Within r²SCAN, a Zn atom (bonded to 3 O; to 4 O without the defect; 2.67 Å from the defect) at an O vacancy holding one H (charge +1; as H on metal; the missing O was bonded to 4 Zn; nearest metals Zn at 1.9 Å, Zn at 2.0 Å, Zn at 2.1 Å, Zn at 2.7 Å and Zn at 3.4 Å) in a-In-Zn-O (cation ratio In:Zn = 1:3) (remark: such values missed their lab check; a learned potential made the glass; the sign means little, as η is near 1) is found to have a ⁶⁷Zn C_Q of 51.6 MHz and a quadrupolar asymmetry parameter ηQ of 0.95.
Within HISS, Hg replacing Al in α-Al2O3 (M_tot = 1 μ_B at q = +2, M_tot = 2 μ_B at q = +1) is found to have a configuration coordinate displacement ΔQ for the +2/+1 transition of 1.71 amu^½ Å and a largest atom displacement on changing charge state, +2/+1 of 0.12 Å.
Within HSE, a V_O centre in the near-interface region of the SiO2/4H-SiC(1-100) system (distance to interface 1 = 4.4 Å, in a-SiO2, Si coordination number 2) (remark: one site in one model; a metastable level; this method missed its lab check) is found to have a Fermi level above the 4H-SiC VBM at which charge states +2 and +1 have equal formation energy of 1.19 eV, an ε(+2/+1) relative to the conduction band minimum of 4H-SiC, measured downward of 1.94 eV, a (+2/+1) charge transition level above the VBM of amorphous SiO2 of 3.46 eV, a trap level (+2/+1) below EC of a-SiO2 of 4.01 eV, a Fermi level above the 4H-SiC VBM at which charge states +1 and 0 have equal formation energy of 0.03 eV and an ε(+1/0) relative to the conduction band minimum of 4H-SiC, measured downward of 3.10 eV.
The Sb primary knock-on atom (PKA) in GaSb [F-43m] (144-atom simulation box at 0 K, individual trajectory at recoil energy 13.1 eV, 4 bonded Ga neighbours, impulse along [0.75 0.4 1] at 54° to the direction towards one of them, Sb atom 4.1 Å forward along the recoil axis and 1.4 Å off it) was studied in r2SCAN molecular dynamics, where its displacement of the primary knock-on atom from its lattice site at 7.68 fs equals 0.35 Å, its displacement of the primary knock-on atom from its lattice site at 10.19 fs equals 0.46 Å, its displacement of the primary knock-on atom from its lattice site at 15.32 fs equals 0.68 Å, its displacement of the primary knock-on atom from its lattice site at 23.34 fs equals 1.02 Å, its displacement of the primary knock-on atom from its lattice site at 34.66 fs equals 1.46 Å and its displacement of the primary knock-on atom from its lattice site at 53.19 fs equals 2.12 Å.
Within LAK on r2SCAN+rVV10 geometries, 2H-MoTe2 (P63/mmc) substitutionally doped with vanadium to 2.6×10²⁰ cm⁻³ (2% of the molybdenum sites) (bulk layered material, ordered neutral dopants, lattice constants fixed at pristine r2SCAN+rVV10 values, SOC neglected) (remark: not checked against measurements) is found to have a computed EC − EV of the undoped host of 0.942 eV.
gaseous GeMeEt (name: ethyl(methyl)germanium) was studied in binary-encounter-Bethe (BEB) theory on G0W0 levels//ωB97X-D3(BJ) (remark: not checked against measurements), where its total EI cross section (10 eV) equals 0.498 Å², its total EI cross section (12 eV) equals 1.31 Å², its total EI cross section (15 eV) equals 2.85 Å², its total EI cross section (20 eV) equals 6.12 Å², its total EI cross section (30 eV) equals 10.4 Å² and its total EI cross section (50 eV) equals 13.4 Å².
Fe replacing Nb in NNb [P-6m2] was studied in RPBE on r2SCAN geometries (remark: not checked against measurements), where its Fe impurity formation energy, referenced to bulk Fe and bulk Nb equals 2.56 eV.
Within r2SCAN on HSE06 geometries, a F–Ti defect pair (F_{O}–Ti_{Ga}) in beta-Ga2O3 [C2/m] (charge +1, spin 1/2, on the O site with 3 Ga at a mean 1.91 Å and the Ga site with 6 O at a mean 2.00 Å, about C1 symmetry, nucleus: O with 2 Ga at 1.83 to 1.93 Å and 1 Ti at 1.99 Å, 1.99 Å from the atom with the most spin) (remark: in a test radical the isotropic part was over 25% off the all-electron value) is found to have an isotropic hyperfine interaction with the oxygen-17 nucleus of 1.35 MHz and a ¹⁷O dipolar hyperfine coupling T (A∥ = a_iso + 2T) of -2.38 MHz.
Ca on Zr's site next to Ta on Zr's site in monoclinic ZrO2 [P21/c] (charge -2, spin 1/2, about C1 symmetry, nucleus: Zr with 7 O at 2.07 to 2.27 Å, 3.46 Å from the atom with the most spin) was studied in r2SCAN on HSE06 geometries (remark: not checked against measurements), where its quadrupole interaction constant eQV_zz/h for zirconium-91 equals -19.9 MHz.
A Ga atom (bonded to 4 O; 2.71 Å from the defect) at interstitial H (charge -1; as H on metal; nearest metals Ga at 1.6 Å, Ga at 2.7 Å, Zn at 3.0 Å, Zn at 3.0 Å and Ga at 3.1 Å) in a-Ga-Zn-O (cation ratio Ga:Zn = 2:1) was studied in LAK on r2SCAN geometries (remark: such values missed their lab check; a learned potential made the glass; usually not the lowest form at this charge; the sign means little, as η is near 1), where its ⁷¹Ga quadrupole coupling C_Q (eQV_zz/h) equals 16.5 MHz.
Within harmonic transition-state theory on RPBE//rev-vdW-DF2, the reaction Ru(C2H5)Cp(CO)2* → RuCp(CO)2* + C2H5* on Ru(0001) precovered with 5.0 C2H5 per nm² (simulation cell of 1.59 nm² in the surface plane) (remark: the layer rearranges into a higher form than its reference, and a lower one may exist; the search may have missed a lower arrangement of the layer; may be too fast, as any rise to the separated fragments isn't counted; the reactant is unbound in this method, so this means little) is found to have a log10(kf/s⁻¹) at 200 °C of 8.5, a log10(kf/s⁻¹) at 300 °C of 9.5 and a log10(kf/s⁻¹) at 400 °C of 10.2.
the reaction iPr-dad* → CH3CH(CH3)NCHCHNC(CH3)CH3* + H* on Ni(111) (iPr-dad: 1,4-diisopropyl-1,4-diazabutadiene) was studied in harmonic transition-state theory on r2SCAN+rVV10//rev-vdW-DF2 (remark: the same calculation in rev-vdW-DF2 missed its lab check on barriers), where its log10(kf/s⁻¹) at 200 °C equals 5.9, its log10(kf/s⁻¹) at 300 °C equals 7.1, its log10(kf/s⁻¹) at 400 °C equals 8.0, its log10 of the reverse rate constant in s⁻¹ at 300 °C, per site at unit coverages equals 4.6 and its log10 of the reaction probability per gas-surface collision at 300 °C equals 0.0.